Pd2InSn2 in Pmmn | r²SCAN | formation energy: -0.40 eV/atom
In3 Na4 S8 Sc1 in #166 | r²SCAN | formation energy: -1.32 eV/atom
Ga3 Ge3 Sc10 in #189 | r²SCAN | formation energy: -0.76 eV/atom
Co2 Nb1 Se3 in #11 | r2SCAN+rVV10 | formation energy: -0.54 eV/atom
Ga3 Sn1 Ti12 in #47 | r²SCAN | formation energy: -0.32 eV/atom
Cr6 O24 P7 in #11 | r2SCAN+U | formation energy: -2.35 eV/atom
Ga1 Ni3 in #139 | r²SCAN | formation energy: -0.25 eV/atom
Ce1 Li3 Se6 Th2 in #12 | r²SCAN | formation energy: -1.76 eV/atom
Al2 Ir1 La1 in #63 | r²SCAN | formation energy: -0.87 eV/atom
Sc1 Zr1 in #12 | r²SCAN | formation energy: 0.00 eV/atom
Ag1 Ga2 In6 in #12 | r²SCAN | formation energy: 0.05 eV/atom
Cd1 Np1 O6 Pb2 in #14 | r²SCAN | formation energy: -2.00 eV/atom
ordered SrGa₁.₅Al₀.₅ in #187 | r²SCAN | formation energy: -0.53 eV/atom
Nb12 Pt3 Rh1 in #47 | r²SCAN | formation energy: -0.42 eV/atom
In3 Mg2 Sn4 in #12 | r²SCAN | formation energy: 0.02 eV/atom
BaSrCa2Cu in P4/mmm | r²SCAN | formation energy: 0.01 eV/atom
Nb2Rh9Ga in P4/mmm | r²SCAN | formation energy: -0.50 eV/atom
Pd1 Pt5 Zn6 in #10 | r²SCAN | formation energy: -0.63 eV/atom
Co5 P3 Yb1 in #62 | r²SCAN | formation energy: -0.73 eV/atom
Cs3 In2 Sb3 in #63 | r2SCAN+rVV10 | formation energy: -0.54 eV/atom
Ir1 Rh4 Ti5 in #123 | r²SCAN | formation energy: -0.82 eV/atom
Sr6IrAu2 in Pnnm | r²SCAN | formation energy: -0.45 eV/atom
C₃H₉Br₂N in #14 | r2SCAN+rVV10 | formation energy: -0.27 eV/atom
Au4 Ca3 Sb2 in #12 | r²SCAN | formation energy: -0.85 eV/atom
Ti2Ni3Zn2 in R-3m | r²SCAN | formation energy: -0.35 eV/atom
Al2 Fe1 Ni9 in #123 | r²SCAN | formation energy: -0.33 eV/atom
C4 Hf2 Sc1 Ta1 in #10 | r²SCAN | formation energy: -0.94 eV/atom
Ge1 K1 La1 Se4 in #4 | r2SCAN+rVV10 | formation energy: -1.38 eV/atom
Cs2 F12 Ni3 V1 in #166 | r2SCAN+U | formation energy: -2.71 eV/atom
Ba6 Pd1 Rh1 in #163 | r²SCAN | formation energy: -0.27 eV/atom
Y1 Zr11 in #191 | r²SCAN | formation energy: 0.07 eV/atom
O22 P6 V5 in #14 | r2SCAN+U | formation energy: -2.51 eV/atom